As measured, SiC (4H, P63mc) has a hole mass of 1 m_e (300 K). r2SCAN predicts that 15R-silicon carbide has a harmonic average of the effective mass of holes over crystal directions of 0.593 m₀.
revPBE predicts that w-BN (P63mc) (+2.4% uniaxial strain along [1-100], other dimensions held) has a harmonic average of the effective mass of holes over crystal directions of 0.696 m₀, a strain-induced change in total energy of 9.255 meV/atom and a uniaxial normal stress (compression negative) of 20.38 GPa.